First-principles data

r2SCAN run on TiFe4Cu in F-43m finished: site-projected magnetic moment of Ti = -1.11 μ_B, site-projected magnetic moment of Fe = 2.60 μ_B, site-projected magnetic moment of Cu = 0.06 μ_B
r2SCAN+rVV10 run on YbBi2O4 in P2_1/m finished: site-projected magnetic moment of Yb = 0.57 μ_B
r2SCAN+U run on CaTiF5 in P2_1/c finished: site-projected magnetic moment of Ti = 0.70 μ_B
r2SCAN run on Ca2ZnOsO6 in P2_1/c finished: site-projected magnetic moment of Os = 0.90 μ_B
r2SCAN run on Ca2NiIr3 in R-3m finished: site-projected magnetic moment of Ni = -0.05 μ_B, site-projected magnetic moment of Ir = 0.22 μ_B
r2SCAN run on Zr2CrCoIr2Al2 in P-4m2 finished: site-projected magnetic moment of Zr = -0.04 μ_B, site-projected magnetic moment of Cr = 3.05 μ_B, site-projected magnetic moment of Co = -1.64 μ_B, site-projected magnetic moment of Al = -0.03 μ_B
r2SCAN run on η-carbide Mo4Co2C finished: site-projected magnetic moment of Co = 1.04 μ_B
r2SCAN run on Ta2Co3Ga in P63/mmc finished: site-projected magnetic moment of Ta = 0.34 μ_B, site-projected magnetic moment of Co = 1.87 μ_B, site-projected magnetic moment of Ga = -0.03 μ_B
r2SCAN run on Mg2HfFeRh4 in P4/mmm finished: site-projected magnetic moment of Hf = -0.10 μ_B, site-projected magnetic moment of Fe = 3.48 μ_B, site-projected magnetic moment of Rh = 0.34 μ_B
r2SCAN run on Sc2In3 in P4/m finished: site-projected magnetic moment of Sc = 0.11 μ_B
r2SCAN run on Sc2ZrCoCu2Al3 in Amm2 finished: site-projected magnetic moment of Sc = 0.04 μ_B, site-projected magnetic moment of Zr = 0.06 μ_B, site-projected magnetic moment of Co = 0.58 μ_B
r2SCAN+U run on RbBa2PuI8 in P2/m finished: site-projected magnetic moment of Pu = 4.93 μ_B
r2SCAN+U+rVV10 run on AgNiBr4 in P2/m finished: site-projected magnetic moment of Ag = 0.28 μ_B, site-projected magnetic moment of Ni = 1.64 μ_B
r2SCAN+U run on Li2BaNpF8 in C2 finished: site-projected magnetic moment of Np = 2.62 μ_B
r2SCAN+U run on Ag3PuCl2F6 in C2/m finished: site-projected magnetic moment of Pu = 2.82 μ_B
r2SCAN+rVV10 run on KCdPuBr6 in P-31c finished: site-projected magnetic moment of Pu = 4.80 μ_B
r2SCAN run on HfTiFe in Imma finished: site-projected magnetic moment of Hf = -0.36 μ_B, site-projected magnetic moment of Ti = -0.65 μ_B, site-projected magnetic moment of Fe = 2.01 μ_B